Simulation summary

We ran RPBE on r2SCAN geometries on amorphous Ni60Nb40 with one added Ru atom (relaxed from the largest voids, mean over sites) (remark: the same calculation in r2SCAN missed its lab check; a learned potential made the glass; single hops understate the barrier to diffusion) and found that its lowest single-hop migration barrier is 1.29 eV.
When wurtzite ZnO with Mg on 33.3% of the cation sites ((0001) film at -2% biaxial strain, one quasi-random Zn32Mg16O48 cell, lowest unconstrained path found for polarization reversal in 48 formula units) is calculated with HSE06 on r2SCAN+rVV10 geometries, the theoretical VBM–CBM gap (at the transition state) is 3.30 eV.
When the reaction H2O* → OH* + H* on Al/Ni-terminated NiAl(110) is calculated with harmonic transition-state theory on r2SCAN+rVV10//rev-vdW-DF2 (remark: the same calculation in rev-vdW-DF2 missed its lab check on barriers), the log10 of the forward rate constant in s⁻¹ at 200 °C is 7.6, the log10 of the forward rate constant in s⁻¹ at 300 °C is 8.4, the log10 of the forward rate constant in s⁻¹ at 400 °C is 9.0, the log₁₀(k_−1/s⁻¹), reverse step, per site with θ = 1 for each reacting adsorbate, T = 300 °C is 2.6 and the log10 of the reaction probability per incident gas molecule at 300 °C is -1.5.
We ran PBEsol on HSE06 geometries on Au_i in β-Si3N4 (charge 0, spin 1/2, about C3h symmetry, nucleus: N with 3 Si at 1.75 to 1.77 Å, 2.54 Å from the atom with the most spin, mean of 3 alike) and found that its isotropic part of the nitrogen-14 hyperfine tensor is 9.06 MHz, its ¹⁴N anisotropic hyperfine constant b (A∥ = a + 2b) is 4.44 MHz, its ¹⁴N quadrupole coupling constant e²qQ/h is -1.60 MHz and its spin-up minus spin-down electron count in the atom's Voronoi cell is 0.086 electrons.
When Te at the Σ5 symmetric tilt grain boundary on the (310) plane with [001] tilt axis in fcc Ag (substituting for Ag 3.1 Å from the boundary plane, one solute atom per 1.07 nm²) is calculated with r²SCAN (remark: this method missed its lab check), the solute segregation energy, referenced to a substitutional site in bulk Ag (negative values favour segregation) is -0.14 eV.
When a Zn atom (bonded to 4 O; 3.75 Å from the defect) at interstitial H (charge -1; as H on metal; nearest metals Ga at 1.7 Å, Zn at 1.7 Å, In at 3.0 Å, Ga at 3.0 Å and In at 3.2 Å) in amorphous phase of In-Ga-Zn-O with 2:2:1 cation stoichiometry is calculated with r²SCAN (remark: such values missed their lab check; a learned potential made the glass; usually not the lowest form at this charge; includes a lasting rearrangement of the glass), the ⁶⁷Zn NQCC (C_Q) is 15.8 MHz and the asymmetry parameter η of the electric field gradient tensor is 0.53.
We ran HSE06 on Mg_i in wurtzite InN (space group P63mc, hexagonal) (with the pure elements as reservoirs) (remark: an unsure finite-size correction; a lower state may be missing; not checked against measurements) and found that its formation energy with the Fermi level at midgap is -1.00 eV, its equilibrium charge state for a mid-gap Fermi level is 2 e and its formation energy at the VBM for charge state +2 is -1.68 eV.
We ran LDA on the polar Pca2₁ phase of HfO2 with 18.8 cat.% Sm and compensating vacancies on 4.69% of O sites (stress-free, one quasi-random Hf26Sm6O61 cell) (remark: not checked against measurements; the polar phase is strongly distorted) and found that its average high-frequency dielectric constant ε∞ is 5.00.
We ran HSE06-D3(BJ)//r2SCAN+rVV10 on the reaction ZnH* + F* + SiH4(g) → ZnH2* + SiH3F(g) at a top Zn atom (originally bonded to 5 F) on ZnF2(110) slab (1.65 nm² cell) (remark: not checked against measurements; a state may be metastable) and found that its energy of reaction for ligand uptake is 0.25 eV.
We ran CCSD(T)//ωB97X-D3(BJ) on the gas-phase electron-impact dissociative ionization e + BH2(NCO) → BH(NCO)⁺ + H + 2e (remark: not checked against measurements) and found that its thermodynamic energy threshold E_thr at 0 K is 11.32 eV.
We ran r2SCAN on an unrelaxed geometry taken from a crystal on gaseous Mo2(O2CCF3)4 (from the crystal with space group P-1, 1 formula unit per primitive cell) and found that its energy of the S = 1 state relative to the S = 0 state is 118 kJ/mol, its energy of the S = 2 state relative to the S = 0 state is 420 kJ/mol and its energy of the S = 3 state relative to the S = 0 state is 699 kJ/mol.
When a Ga atom (bonded to 5 O; 3.96 Å from the defect) at an O vacancy holding one H (charge -1; as H on metal; the missing O was bonded to 1 In, 1 Ga and 2 Zn; nearest metals Zn at 1.7 Å, Zn at 1.8 Å, Ga at 1.8 Å, In at 2.6 Å and Zn at 3.3 Å) in amorphous InGaZnO4 (cooled at 270 K/ps) is calculated with LAK on r2SCAN geometries (remark: such values missed their lab check; a learned potential made the glass; it may ionize in a larger cell; metals trap two of the electrons, and in HSE06 such forms are almost never as stable as charge +1), the gallium-71 quadrupolar coupling C_Q is -8.3 MHz.
When Mo/β-Mo2N(001) (single adatom, clean surface) is calculated with rev-vdW-DF2, the nearest Mo neighbor distance in the transition-state geometry of the most favorable hop is 2.24 Å, the height above the topmost atom of the clean surface at the saddle point of the lowest-barrier hop is 1.41 Å, the Bader charge at the transition state of the lowest-barrier hop is 0.15 e and the unsigned Hirshfeld spin moment of the adatom in the transition state for the easiest hop is 0.00 μ_B.
When a free-standing HfO2 slab (parent phase: monoclinic P21/c, orientation: (-101), cation layers: 6) (bare) is calculated with r2SCAN+rVV10 (remark: not checked against measurements), the average surface M–O_2c bond length is 1.99 Å, the average Bader charge of 2-fold coordinated surface O is -1.28 e, the average surface M–O_3c bond length is 2.09 Å and the average Bader charge of 3-fold coordinated surface O is -1.30 e.
When the gas-phase dissociation SnCl2(NHMe2) → SnCl2 + HNMe2 is calculated with B2GP-PLYP-D3(BJ)//ωB97X-D3(BJ) (remark: not checked against measurements), the bond dissociation energy (BDE) at 0 K is 1.20 eV.
When H_i in bixbyite Sc2O3 (in its lowest form at each charge) is calculated with r²SCAN (remark: not checked against measurements), the lowest of the three principal elastic dipole components, charge -1, Fermi level pinned to the VBM (positive = lattice dilation) is 2.5 eV, the middle principal elastic dipole moment at charge -1, Fermi level at VBM (sign convention: positive expands the crystal) is 4.9 eV and the highest principal component of the elastic dipole tensor, P_max (charge state -1, Fermi level at the valence band maximum, positive for expansion of the host) is 4.9 eV.